Calculated properties

| Formula | Case | Functional | Remark | Result |
|---|---|---|---|---|
| model 2 of an amorphous SiO$_2$ film on amorphous InGaZnO$_4$ | Ga atom (bonded to 3 O at 1.80 to 1.83 Å and 1 F at 1.86 Å; bonded to the added F; 3.6 Å into the amorphous InGaZnO4 from the interface) at an O vacancy with added 2 F (charge 0; 2.9 Å into the amorphous InGaZnO4 from the interface) in a stack | PBEsol ΔSCF on HSE06 geometries | atoms' shifts narrowly missed their lab check; one small model of the interface; includes a wider rearrangement of the stack | core-level Ga 2p binding-energy shift (relative to the same atom without the defect) 0.39 eV; initial-state part of the Ga 2p shift (relative to the same atom without the defect) 0.26 eV; final-state (screening) part of the Ga 2p shift (relative to the same atom without the defect) 0.13 eV |
| bare C54-TiSi2(001) | S atom (bonded to H and C, and to Ti of the surface) of intact adsorbed EtSH, coverage 0.64 per nm² | PBEsol ΔSCF on r²SCAN+rVV10 geometries | its lab check passed, but had no case like this; the thin slab distorts; the surface is metastable, as it has a lower form | core-level S 2p3/2 binding energy (from the Fermi level, calibrated to one measured line) 163.88 eV |
| free-standing (111) slab of polar orthorhombic (Pca21) HfO$_2$ with 5 cation layers | polar c axis, Cl⁻ adsorption on the positive face and H⁺ adsorption on the negative face, 1 of each per 45 Å² surface cell | one-shot HSE06 on r²SCAN+rVV10 orbitals and geometries | not checked against measurements; sensitive to the arrangement of H; the k-mesh can miss a band edge | ionisation energy (polarization's positive face) 8.00 eV; ionisation energy (polarization's negative face) 6.58 eV; electron affinity (polarization's positive face) 2.58 eV; electron affinity (polarization's negative face) 1.17 eV; calculated band gap (counting any surface states) 5.4 eV |
| first intermediate in the aqueous cleavage of the Si-Sn bond of SiF3-SnH3 (a cluster model of SiGeSn) by F⁻ | 3 further explicit waters, etchant at 1 mol/L, associative path; at this point: adduct | B3LYP-D4/C-PCM | - | Si-Sn distance (bond to the leaving group) 2.584 Å |
| InGaZnO$_4$ with an amorphous structure | Zn atom (bonded to 4 O; 3.47 Å from the defect) at an O vacancy holding one H (charge +1; as H on metal; the missing O was bonded to 3 In and 1 Zn; nearest metals In at 2.1 Å, In at 2.3 Å, In at 2.4 Å, Zn at 2.4 Å and Zn at 3.0 Å) | HSE06 on r²SCAN geometries | such values missed their lab check; a learned potential made the glass | quadrupole coupling C_Q of ⁶⁷Zn 20.1 MHz |
| F interstitial in 10:1:1 (In:Ga:Zn) amorphous In-Ga-Zn oxide | q = -1, fluoride, d(F–In) = 2.14 Å, 2.52 Å, 2.54 Å | DFT (r2SCAN) | a learned potential made the glass | highest harmonic wavenumber of the defect's atoms, with the host held 339 cm-1; Bader charge of that F -0.80 e |
| indium zinc oxide (amorphous, 1 In per 5 Zn) | Zn atom (bonded to 4 O; 3.49 Å from the defect) at an O vacancy holding two H (charge +2; as one H on metal and a hydroxyl; the missing O was bonded to 1 In and 3 Zn; nearest metals Zn at 1.9 Å, Zn at 2.2 Å, In at 2.3 Å, Zn at 2.8 Å and Zn at 3.1 Å) | HSE06 on r²SCAN geometries | such values missed their lab check; a learned potential made the glass | quadrupole coupling C_Q of ⁶⁷Zn 13.9 MHz |
| an isolated pair of neutral Cr and Sb atoms | lowest electronic state found | scalar-relativistic r²SCAN | - | highest occupied orbital energy (0.3 Å apart) -4.29 eV; highest occupied orbital energy (0.35 Å apart) -4.81 eV; highest occupied orbital energy (0.4 Å apart) -4.73 eV; highest occupied orbital energy (0.45 Å apart) -4.80 eV; highest occupied orbital energy (0.5 Å apart) -5.27 eV; highest occupied orbital energy (0.6 Å apart) -4.42 eV |
| CH$_2$NH$_2$* → CHNH$_2$* + H* on the Si-terminated tetragonal WSi$_2$(112) surface | - | r²SCAN+rVV10//rev-vdW-DF2 | not checked against measurements; the surface itself rearranges | reaction energy (each species adsorbed separately) 0.21 eV |
| Cu single atom on freestanding 1H-MoS$_2$ (monolayer) with a 21.8° tilt grain boundary of 5-7 dislocation cores and S-S bonds | - | HSE06+rVV10 on r²SCAN+rVV10 geometries | not checked against measurements; leaving the opening costs more | barrier to pass through the sheet from where it lands 0.31 eV |
| electron-attachment-induced ligand dissociation of gaseous Ru(CO)$_4$(thf) into Ru(CO)$_4$⁻ and THF | thf: tetrahydrofuran | B2GP-PLYP-D3(BJ)//ωB97X-D3(BJ) | not checked against measurements | thermochemical threshold energy at 0 K -1.26 eV |
| Al–O bond cleavage by HBr in the aluminum silicate cluster model Al(OH)$_2$(H$_2$O)-OSi(OH)$_3$ in aqueous solution | microsolvated by 3 additional H2O, c(preassociated etchant) = 1 mol/L, entering ligand first adds to the metal center | ωB97M-V/C-PCM//B3LYP-D4 | this method missed its lab check; the change with temperature is unreliable; the metal has fewer neighbors than in many solids, so may react far more easily than its film; the metal may hold too few waters; ωB97M-V's barriers on metals are below measured ones; forms with a further bridge, which can be much lower, were left out | log10 of the Eyring rate per bond in s⁻¹ (80 °C, 1 mol/L of preassociated etchant) 5.3 |